We ran transition-state theory on r2SCAN+rVV10 (no better than guessing on published processes) on the initial uptake of HfCl4 after the inhibitor butylphosphonic acid (100 Pa; a full layer wherever it stays) on OH-terminated Cu2O(100) (5.6 bridging groups per nm², a model for native Cu oxide) relative to OH-terminated amorphous SiO2 (4.1 groups per nm²) (precursor partial pressure 10 Pa) (remark: this method missed its lab check on sticking probabilities; first steps on ideal surfaces, not a film's selectivity; one patch of a glass that a learned potential made; the slab has a lower form; this approach missed its lab check on selectivity; uptake on SiO2 may be too high; uptake on oxidised Cu may be too low) and found that its log₁₀ of the uptake selectivity ratio, oxidized Cu over SiO2, at 150 °C is -52.5, its log₁₀ of the uptake selectivity ratio, oxidized Cu over SiO2, at 250 °C is -43.2 and its log₁₀ of the uptake selectivity ratio, oxidized Cu over SiO2, at 350 °C is -36.9. When SiCl4/(2×2)-O/Ir(111) with a quarter monolayer of fcc-site O (0.98 intact molecules per nm²) is calculated with r2SCAN+rVV10 (remark: at best metastable, as a reacted form is lower in r2SCAN+rVV10), the distortion energy of the surface on adsorption is 0.03 eV, the adsorbate deformation energy is 0.04 eV, the interaction term of the adsorption energy, with adsorbate and surface in their deformed geometries is -0.75 eV, the non-local dispersion part of the adsorption energy is -0.50 eV, the ZPE change on adsorption is 0.01 eV and the maximum harmonic frequency of the adsorbate is 623 cm⁻¹.